Relaxed structures from a DFT study of the etch step (*Si)3SiCl + Br(g) → (*Si)2SiBrCl + *Si• (Br• breaking the Si-Si back bond) on Si(111), with one Cl on each top Si atom

They can include metastable forms and reference structures, such as a clean host or a free molecule. Learned potentials proposed many of the starting structures, and made any amorphous part.

A slab (BrCl9H9Si54, net moment 1 μB), relaxed in r2SCAN+rVV10 with the first 27 atoms held:
73
Lattice="11.531 0 0 -5.7655 9.9861 0 0 0 27.5" pbc="T T F"
H 1.921 1.11 6
H 5.765 1.11 6
H 9.609 1.11 6
H 0 4.439 6
H 3.843 4.439 6
H 7.687 4.439 6
H -1.922 7.767 6
H 1.921 7.767 6
H 5.765 7.767 6
Si 1.922 1.11 7.495
Si 5.765 1.11 7.495
Si 9.609 1.11 7.495
Si 0 4.438 7.495
Si 3.844 4.438 7.495
Si 7.687 4.438 7.495
Si -1.922 7.767 7.495
Si 1.922 7.767 7.495
Si 5.766 7.767 7.495
Si 0 0 8.28
Si 3.844 0 8.28
Si 7.687 0 8.28
Si -1.922 3.329 8.28
Si 1.922 3.329 8.28
Si 5.766 3.329 8.28
Si -3.844 6.657 8.28
Si 0 6.657 8.28
Si 3.844 6.657 8.28
Si 0.001 -0.001 10.629
Si -1.921 3.328 10.629
Si 1.922 3.327 10.628
Si 5.766 3.328 10.628
Si -3.843 6.657 10.628
Si 0.001 6.655 10.628
Si 3.844 6.657 10.628
Si -1.921 9.984 10.628
Si 1.923 9.985 10.628
Si 0 2.218 11.419
Si 3.844 2.218 11.415
Si 7.687 2.218 11.415
Si -1.921 5.548 11.415
Si 1.923 5.547 11.416
Si 5.766 5.548 11.415
Si -3.844 8.876 11.418
Si 0.001 8.876 11.416
Si 3.845 8.876 11.418
Si 0.001 2.218 13.774
Si 3.842 2.219 13.769
Si 7.69 2.22 13.769
Si -1.919 5.548 13.769
Si 1.923 5.546 13.771
Si 5.767 5.546 13.768
Si -3.844 8.876 13.774
Si 0.002 8.873 13.771
Si 3.846 8.876 13.774
Si 1.922 1.109 14.548
Si 5.765 1.112 14.539
Si 9.608 1.109 14.548
Si 0.001 4.438 14.545
Si 3.845 4.437 14.542
Si 7.689 4.44 14.54
Si -1.921 7.767 14.545
Si 1.924 7.766 14.545
Si 5.766 7.764 14.547
Cl 1.932 1.11 16.606
Cl 5.759 1.053 16.605
Cl 9.597 1.111 16.606
Cl 0.002 4.437 16.603
Cl 3.855 4.416 16.598
Cl 7.681 4.422 16.596
Cl -1.921 7.759 16.604
Cl 1.927 7.758 16.604
Cl 5.767 7.752 16.606
Br 5.773 2.812 19.276

A slab (BrCl9H9Si54, net moment 1 μB), relaxed in r2SCAN+rVV10 with the first 27 atoms held:
73
Lattice="11.531 0 0 -5.7655 9.9861 0 0 0 27.5" pbc="T T F"
H 1.921 1.11 6
H 5.765 1.11 6
H 9.609 1.11 6
H 0 4.439 6
H 3.843 4.439 6
H 7.687 4.439 6
H -1.922 7.767 6
H 1.921 7.767 6
H 5.765 7.767 6
Si 1.922 1.11 7.495
Si 5.765 1.11 7.495
Si 9.609 1.11 7.495
Si 0 4.438 7.495
Si 3.844 4.438 7.495
Si 7.687 4.438 7.495
Si -1.922 7.767 7.495
Si 1.922 7.767 7.495
Si 5.766 7.767 7.495
Si 0 0 8.28
Si 3.844 0 8.28
Si 7.687 0 8.28
Si -1.922 3.329 8.28
Si 1.922 3.329 8.28
Si 5.766 3.329 8.28
Si -3.844 6.657 8.28
Si 0 6.657 8.28
Si 3.844 6.657 8.28
Si 0.001 0 10.628
Si 7.688 0 10.628
Si -1.921 3.328 10.629
Si 1.922 3.327 10.628
Si 5.767 3.328 10.628
Si -3.843 6.656 10.629
Si 0 6.656 10.629
Si 3.844 6.657 10.628
Si -1.921 9.983 10.628
Si 0 2.219 11.417
Si 3.845 2.218 11.415
Si 7.688 2.219 11.418
Si -1.922 5.547 11.419
Si 1.923 5.546 11.415
Si 5.765 5.547 11.415
Si -3.843 8.876 11.416
Si 0.001 8.875 11.416
Si 3.844 8.877 11.415
Si 0 2.22 13.772
Si 3.846 2.214 13.769
Si 7.69 2.22 13.773
Si -1.921 5.547 13.774
Si 1.919 5.549 13.77
Si 5.769 5.55 13.77
Si -3.841 8.877 13.769
Si 0.001 8.875 13.77
Si 3.845 8.876 13.768
Si 1.921 1.11 14.545
Si 5.769 1.108 14.545
Si 9.61 1.108 14.545
Si 0 4.438 14.548
Si 3.844 4.44 14.534
Si 7.687 4.438 14.548
Si -1.921 7.768 14.545
Si 1.924 7.768 14.543
Si 5.767 7.769 14.541
Cl 1.922 1.1 16.603
Cl 5.771 1.098 16.603
Cl 9.611 1.106 16.603
Cl 0.01 4.439 16.606
Cl 3.836 4.351 16.602
Cl 7.675 4.439 16.606
Cl 1.938 7.743 16.6
Cl 5.756 7.749 16.597
Cl -1.92 7.765 16.604
Br 3.87 6.007 19.253

A slab (BrCl9H9Si54, net moment 1 μB), relaxed in r2SCAN+rVV10 with the first 27 atoms held:
73
Lattice="11.531 0 0 -5.7655 9.9861 0 0 0 27.5" pbc="T T F"
H 1.921 1.11 6
H 5.765 1.11 6
H 9.609 1.11 6
H 0 4.439 6
H 3.843 4.439 6
H 7.687 4.439 6
H -1.922 7.767 6
H 1.921 7.767 6
H 5.765 7.767 6
Si 1.922 1.11 7.495
Si 5.765 1.11 7.495
Si 9.609 1.11 7.495
Si 0 4.438 7.495
Si 3.844 4.438 7.495
Si 7.687 4.438 7.495
Si -1.922 7.767 7.495
Si 1.922 7.767 7.495
Si 5.766 7.767 7.495
Si 0 0 8.28
Si 3.844 0 8.28
Si 7.687 0 8.28
Si -1.922 3.329 8.28
Si 1.922 3.329 8.28
Si 5.766 3.329 8.28
Si -3.844 6.657 8.28
Si 0 6.657 8.28
Si 3.844 6.657 8.28
Si 0.001 -0.001 10.628
Si 7.689 -0.001 10.629
Si -1.921 3.328 10.628
Si 1.923 3.328 10.628
Si 5.767 3.328 10.628
Si -3.843 6.657 10.628
Si 0.001 6.657 10.628
Si 3.845 6.657 10.628
Si -1.92 9.985 10.628
Si 0.001 2.219 11.415
Si 3.845 2.218 11.415
Si 7.688 2.218 11.418
Si -1.922 5.548 11.415
Si 1.922 5.547 11.415
Si 5.766 5.547 11.417
Si -3.843 8.876 11.417
Si 0.001 8.876 11.418
Si 3.844 8.876 11.418
Si 0.003 2.216 13.769
Si 3.846 2.218 13.769
Si 7.69 2.217 13.773
Si -1.921 5.547 13.77
Si 1.926 5.547 13.769
Si 5.768 5.547 13.771
Si -3.841 8.875 13.771
Si 0.003 8.876 13.773
Si 3.845 8.875 13.774
Si 1.924 1.109 14.543
Si 5.766 1.109 14.546
Si 9.612 1.109 14.547
Si 0.003 4.436 14.538
Si 3.846 4.437 14.543
Si 7.689 4.437 14.544
Si -1.92 7.766 14.544
Si 1.923 7.765 14.547
Si 5.767 7.766 14.545
Cl 1.92 1.121 16.6
Cl 5.763 1.111 16.604
Cl 9.62 1.114 16.605
Cl 3.833 4.434 16.6
Cl 7.687 4.438 16.603
Cl -0.026 4.453 16.602
Cl -1.921 7.768 16.603
Cl 1.923 7.755 16.605
Cl 5.769 7.765 16.604
Br 1.555 3.54 19.301

A slab (BrCl9H9Si54), relaxed in r2SCAN+rVV10 with the first 27 atoms held:
73
Lattice="11.531 0 0 -5.7655 9.9861 0 0 0 27.5" pbc="T T F"
H 1.921 1.11 6
H 5.765 1.11 6
H 9.609 1.11 6
H 0 4.439 6
H 3.843 4.439 6
H 7.687 4.439 6
H -1.922 7.767 6
H 1.921 7.767 6
H 5.765 7.767 6
Si 1.922 1.11 7.495
Si 5.765 1.11 7.495
Si 9.609 1.11 7.495
Si 0 4.438 7.495
Si 3.844 4.438 7.495
Si 7.687 4.438 7.495
Si -1.922 7.767 7.495
Si 1.922 7.767 7.495
Si 5.766 7.767 7.495
Si 0 0 8.28
Si 3.844 0 8.28
Si 7.687 0 8.28
Si -1.922 3.329 8.28
Si 1.922 3.329 8.28
Si 5.766 3.329 8.28
Si -3.844 6.657 8.28
Si 0 6.657 8.28
Si 3.844 6.657 8.28
Si 0.003 0.003 10.62
Si 3.861 0.001 10.624
Si 7.695 0.001 10.625
Si -1.917 3.321 10.621
Si 1.914 3.318 10.63
Si 5.761 3.302 10.636
Si 7.668 6.636 10.623
Si 0.012 6.667 10.626
Si 3.818 6.658 10.637
Si -1.91 5.548 11.331
Si -3.826 8.861 11.33
Si 0.003 2.208 11.407
Si 3.835 2.216 11.422
Si 7.701 2.21 11.397
Si 1.924 5.525 11.422
Si 5.727 5.513 11.397
Si 0.024 8.88 11.415
Si 3.856 8.875 11.398
Si -1.828 5.605 13.646
Si -3.73 8.893 13.647
Si 7.713 2.23 13.744
Si 6.161 5.76 13.701
Si 3.885 8.877 13.744
Si 0.012 2.212 13.761
Si 3.852 2.151 13.781
Si 1.88 5.561 13.786
Si 0.077 8.897 13.774
Si 1.922 1.043 14.485
Si 9.626 1.105 14.521
Si -0.038 4.44 14.49
Si 7.91 4.438 14.479
Si -1.841 7.785 14.5
Si 5.893 7.926 14.488
Si 5.814 1.128 14.561
Si 1.992 7.764 14.562
Si 3.24 4.069 14.923
Cl 5.005 5.078 15.515
Cl 1.874 0.713 16.52
Cl 7.887 4.447 16.545
Cl -0.342 4.558 16.525
Cl 9.617 1.089 16.587
Cl 5.802 1.161 16.624
Cl 2.015 7.726 16.626
Cl -1.878 7.761 16.559
Cl 5.894 7.891 16.553
Br 2.762 3.784 17.079

A slab (BrCl9H9Si54), relaxed in r2SCAN+rVV10 with the first 27 atoms held:
73
Lattice="11.531 0 0 -5.7655 9.9861 0 0 0 27.5" pbc="T T F"
H 1.921 1.11 6
H 5.765 1.11 6
H 9.609 1.11 6
H 0 4.439 6
H 3.843 4.439 6
H 7.687 4.439 6
H -1.922 7.767 6
H 1.921 7.767 6
H 5.765 7.767 6
Si 1.922 1.11 7.495
Si 5.765 1.11 7.495
Si 9.609 1.11 7.495
Si 0 4.438 7.495
Si 3.844 4.438 7.495
Si 7.687 4.438 7.495
Si -1.922 7.767 7.495
Si 1.922 7.767 7.495
Si 5.766 7.767 7.495
Si 0 0 8.28
Si 3.844 0 8.28
Si 7.687 0 8.28
Si -1.922 3.329 8.28
Si 1.922 3.329 8.28
Si 5.766 3.329 8.28
Si -3.844 6.657 8.28
Si 0 6.657 8.28
Si 3.844 6.657 8.28
Si 3.852 0.026 10.623
Si 5.786 3.345 10.636
Si 9.611 3.321 10.625
Si 1.908 3.35 10.637
Si -0.003 6.642 10.626
Si 7.694 6.641 10.624
Si 3.849 6.668 10.63
Si 1.93 9.985 10.621
Si 5.764 9.982 10.62
Si -3.823 8.868 11.33
Si 0.004 8.866 11.332
Si 0.007 2.209 11.398
Si 7.701 2.211 11.397
Si 3.853 2.269 11.397
Si -1.913 5.524 11.416
Si 1.942 5.557 11.422
Si 5.763 5.556 11.422
Si 3.855 8.879 11.407
Si -3.802 8.768 13.647
Si -0.003 8.767 13.646
Si 3.857 1.768 13.701
Si 0.02 2.183 13.744
Si 7.69 2.19 13.744
Si -1.901 5.47 13.774
Si 1.888 5.578 13.785
Si 5.828 5.573 13.781
Si 3.856 8.87 13.761
Si 1.847 0.917 14.488
Si 5.876 0.917 14.481
Si 9.622 1.097 14.521
Si -1.897 7.687 14.5
Si 1.901 7.799 14.49
Si 5.822 7.799 14.484
Si 0.037 4.379 14.562
Si 7.695 4.386 14.561
Si 3.861 5.146 14.922
Cl 3.865 3.112 15.512
Cl 5.856 0.934 16.547
Cl 1.648 8.003 16.525
Cl 6.083 8.004 16.52
Cl 1.878 0.935 16.553
Cl 9.631 1.113 16.586
Cl 0.082 4.378 16.626
Cl 7.66 4.38 16.624
Cl -1.894 7.731 16.56
Br 3.869 5.699 17.079

A slab (BrCl9H9Si54, net moment 1 μB), relaxed in r2SCAN+rVV10 with the first 27 atoms held:
73
Lattice="11.531 0 0 -5.7655 9.9861 0 0 0 27.5" pbc="T T F"
H 1.921 1.11 6
H 5.765 1.11 6
H 9.609 1.11 6
H 0 4.439 6
H 3.843 4.439 6
H 7.687 4.439 6
H -1.922 7.767 6
H 1.921 7.767 6
H 5.765 7.767 6
Si 1.922 1.11 7.495
Si 5.765 1.11 7.495
Si 9.609 1.11 7.495
Si 0 4.438 7.495
Si 3.844 4.438 7.495
Si 7.687 4.438 7.495
Si -1.922 7.767 7.495
Si 1.922 7.767 7.495
Si 5.766 7.767 7.495
Si 0 0 8.28
Si 3.844 0 8.28
Si 7.687 0 8.28
Si -1.922 3.329 8.28
Si 1.922 3.329 8.28
Si 5.766 3.329 8.28
Si -3.844 6.657 8.28
Si 0 6.657 8.28
Si 3.844 6.657 8.28
Si 3.844 0.013 10.601
Si -1.922 3.334 10.621
Si 1.927 3.328 10.635
Si 5.76 3.328 10.635
Si 0.011 6.646 10.633
Si 7.677 6.645 10.633
Si 3.844 6.659 10.643
Si 1.937 9.985 10.63
Si 5.751 9.985 10.63
Si -0.004 2.224 11.404
Si 3.844 2.221 11.44
Si 7.693 2.224 11.404
Si -1.921 5.549 11.417
Si -3.834 8.883 11.353
Si -0.009 8.884 11.353
Si 1.938 5.539 11.454
Si 5.751 5.539 11.455
Si 3.844 8.867 11.467
Si -3.816 8.908 13.674
Si -0.026 8.909 13.674
Si -0.017 2.229 13.753
Si 3.846 2.223 13.807
Si 7.706 2.23 13.753
Si -1.92 5.565 13.773
Si 1.905 5.555 13.826
Si 5.785 5.556 13.827
Si 3.844 8.854 13.849
Si 1.896 1.117 14.509
Si 5.795 1.117 14.509
Si 9.61 1.107 14.55
Si -1.92 7.799 14.501
Si 1.835 7.813 14.542
Si 5.854 7.814 14.543
Si -0.014 4.437 14.56
Si 7.705 4.438 14.56
Si 3.844 4.899 15.007
Cl 3.845 6.326 16.537
Cl 1.369 7.993 16.541
Cl 6.32 7.991 16.543
Cl 1.693 0.976 16.554
Cl 5.998 0.976 16.554
Cl 9.611 1.122 16.612
Br 3.845 3.284 16.554
Cl -0.001 4.423 16.623
Cl 7.692 4.424 16.623
Cl -1.92 7.801 16.558
